At the r2SCAN+rVV10 level, Na2CaThSe4 (space group P2/m) shows a volume of 27 Å³/atom.